Calculated properties

With r2SCAN+rVV10, we obtain for C10H8ClN3O4 [P-1, triclinic] a volume of 10.2 Å³/atom. With DFT-r2SCAN, we obtain for HfRhAu2 [Cmcm] a volume of 16.8 Å³/atom. With DFT-r2SCAN, we obtain for In4Y3Sr [P4/mmm, tetragonal] a volume of 27.9 Å³/atom. With DFT-r2SCAN, we obtain for Ni2GeSe3 [Cc, monoclinic] a volume of 20.3 Å³/atom. With DFT-r2SCAN, we obtain for Np2InF8 [C2/m, monoclinic] a volume of 15.8 Å³/atom. Calculations on InCuI2Br2 [P1, triclinic] with r2SCAN+rVV10 yield a volume of 33.6 Å³/atom. Calculations on C10H13N5O4 [P21, monoclinic] with r2SCAN+rVV10 yield a volume of 8.9 Å³/atom. With DFT-r2SCAN, we obtain for Na2MgSi [P63/mmc] a volume of 23.5 Å³/atom. With DFT-r2SCAN, we obtain for InAu5Ca4 [P4/mmm, tetragonal] a volume of 22.9 Å³/atom. With r2SCAN+rVV10, we obtain for CeBr2Cl2 [P2/c, monoclinic] a volume of 33.0 Å³/atom. With DFT-r2SCAN, we obtain for Au4Pd3Mg [C222, orthorhombic] a volume of 16.3 Å³/atom. Calculations on C14H7Cl2FN2O3 [P-1, triclinic] with r2SCAN+rVV10 yield a volume of 11.1 Å³/atom.